Compound	Symmetry	Case	Theory	Remark	Isotropic ¹³⁹La hyperfine coupling a [MHz]	Axial ¹³⁹La hyperfine coupling b (A∥ = a + 2b) [MHz]
hexagonal lanthana	No. 164	point defect Cu(La), charge -1, spin 1/2, about Cs symmetry, nucleus: La with 7 O at 2.35 to 2.77 Å, 3.31 Å from the atom with the most spin, mean of 2 alike	HSE	hardly checked against measurements for such a metal; the isotropic part lacks core polarization	-4.85	0.76
alpha-Al2O3	R-3c	Ga on Al's site next to La on Al's site, charge +2, spin 1, about C1 symmetry, nucleus: La with 10 O at 2.14 to 3.01 Å, part of the defect, 4.19 Å from the atom with the most spin	HSE	the isotropic part lacks core polarization	60.0	20.7
HfO2	Pca21	La on Hf's site, charge +1, spin 1, about C1 symmetry, nucleus: La with 8 O at 2.28 to 3.03 Å, part of the defect, 4.7 Å from the atom with the most spin	HSE	a lower, rearranged state exists; the defect's images may have set the spin's place; the electron may be partly the host's own; the isotropic part lacks core polarization	70.3	22.3
ZrSiO4	I41/amd	La on Zr's site next to interstitial H, charge +2, spin 1, about C1 symmetry, nucleus: La with 8 O at 2.32 to 2.48 Å and 1 H at 2.67 Å, part of the defect, 4.73 Å from the atom with the most spin	r²SCAN on HSE06 geometries	the defect's images may have set the spin's place; the isotropic part lacks core polarization	28.4	10.6